DFT results

Calculations on $\mathrm{Si_{Ga}}$ in GaI$_{2}$ (space group C2/m) (1/8 substitution) with rVV10 yield a lattice constant a of 11.19 Å, a lattice constant b of 8.334 Å, a lattice constant c of 5.299 Å, a mean distance from the doped site to its 4 nearest neighbours of 2.491 Å and a change in volume per atom of 0.083 %.
Calculations on Cu$_{2}$FeNiZr$_{8}$ (space group P422) with LDA yield an energy of formation of -0.2 eV per atom.